{"compound": "V4MnIr5", "space_group": "P4/mmm", "method": "GGA-PBEsol", "net spin moment [μ_B/atom]": 0.09}
{"compound": "Ti3Sn", "space_group": "Pm-3m", "system": "+1.6% biaxial strain in the (001) plane", "method": "WC", "remark": "doubtful: the average over energy may be far from the value at the Fermi level itself, and can even change the other way", "near-Fermi-level density of states (DOS, window half-width ≈ 0.2 eV) [states/eV per atom]": 1.479}